DFT results

| compound | system | functional | remark | Bader charge of Hf (ground state) [e] | Bader charge of Hf (with the core hole, counting its charge) [e] |
|---|---|---|---|---|---|
| bare ($\bar{1}$11) surface of monoclinic HfO$_{2}$ | surface Hf atom (bonded to 5 O, and to I of the adsorbate; 0.8 Å below the adsorbate-free surface's top heavy atom) beside reacted TiI4 (split into I3Ti (on Hf and O) and I (on Hf)), 0.76 nm⁻² coverage | r²SCAN on r²SCAN+rVV10 geometries | other products may be lower | 2.56 | 2.68 |